Calculated properties

Co3 Fe2 Mn2 (I4/mmm, #139), (101) facet, 8.2 Å thick film
functional: MEAM (force field)
surface energy: 2.15 J/m2

Nb1 V5 (P-3m1, #164), (10-10) facet, 14.8 Å thick film
functional: PET-OMat-S (machine-learned potential)
surface energy: 2.43 J/m2

Cs2KIrF6 (Fm-3m)
functional: r²SCAN+SOC
formation energy: -2.57 eV/atom

Bi1 Cl6 Cs1 Mn1 (P312, #149), neutral Bi interstitial, calculated in a cell of 27 atoms
functional: HSE06
calculated widest gap near the Fermi level: 1.994 eV
calculated gap between filled and empty levels: 1.994 eV
net spin moment of the cell: 14 μB
largest spin moment on one atom: 4.569 μB